{"formula": "Al6Fe", "sg": "Cmcm, No. 63", "case": "tin on the iron site (Sn_Fe), on 1 of 4 sublattice sites", "xc": "optPBE-vdW", "remark": "doubtful: it includes the strain energy of another functional's geometry", "substitution energy [eV]": 3.89}
{"formula": "AgCuIn2Te4", "sg": "I-42m", "case": "Zn substituting for Ag, 1 in 4", "xc": "DFT (LDA)", "remark": "doubtful: it includes the strain energy of another functional's geometry", "substitution energy [eV]": -0.02}
{"formula": "Co5Si3", "sg": "P63/mcm", "case": "Al substituting for Co (8-fold site), 1 in 20", "xc": "PET-OMat-S (machine-learned potential)", "substitution energy [eV]": 0.47}
{"formula": "La3Zn2Ga", "sg": "P4/mmm", "case": "Li substituting for Zn, 1 in 8", "xc": "r2SCAN+SOC", "remark": "doubtful", "substitution energy [eV]": 0.61}
{"formula": "GaLa3O", "sg": "R-3m, No. 166", "case": "nitrogen on the oxygen site (N_O), on 1 of 7 sublattice sites", "xc": "hybrid DFT (HSE06)", "substitution energy [eV]": 2.52}
{"formula": "tungsten diphosphide (WP2)", "sg": "C2/m, No. 12", "case": "strontium on the tungsten site (Sr_W), on 1 of 12 sublattice sites", "xc": "DFT-PBEsol", "substitution energy [eV]": 3.30}
{"formula": "AuNiTe4", "sg": "P2/m, No. 10", "case": "arsenic on the gold site (As_Au), on 1 of 4 sublattice sites", "xc": "hybrid DFT (HSE06)", "remark": "doubtful: it includes the strain energy of another functional's geometry", "substitution energy [eV]": 0.60}
{"formula": "CdMg2S4Zn", "sg": "I-42m, No. 121", "case": "antimony on the cadmium site (Sb_Cd), on 1 of 5 sublattice sites", "xc": "PET-OMat-S (machine-learned potential)", "substitution energy [eV]": 2.47}
{"formula": "GaAl3Sb4", "sg": "I-42m", "case": "Te substituting for Sb, 1 in 20", "xc": "hybrid DFT (HSE06)", "remark": "doubtful: it includes the strain energy of another functional's geometry", "substitution energy [eV]": 0.52}
{"formula": "AgIn3As2Te2", "sg": "P-4m2", "case": "Sn substituting for In (next to 2 As and 2 Te), 1 in 12", "xc": "DFT (r2SCAN)", "remark": "doubtful", "substitution energy [eV]": 0.95}
{"formula": "MoNb2Zn", "sg": "P4/mmm, No. 123", "case": "hafnium on the niobium site (Hf_Nb), on 1 of 16 sublattice sites", "xc": "DFT-PBEsol", "substitution energy [eV]": -0.34}
{"formula": "CuAlTe2", "sg": "I-42d", "case": "Cd substituting for Cu, 1 in 8", "xc": "hybrid DFT (HSE06)", "remark": "doubtful: it includes the strain energy of another functional's geometry", "substitution energy [eV]": 1.51}